First-principles data

- rutile GeO2, substitutional Al on the Ge site (AlGe), net charge -1 e: r2SCAN meta-GGA distance from Al to O (the 4 nearest O) 1.89 Å, stretching force constant between Al and O (the 4 nearest O) 5.3 eV/Å², distance from Al to O (the 5th to 6th nearest O) 1.92 Å, stretching force constant between Al and O (the 5th to 6th nearest O) 3.2 eV/Å²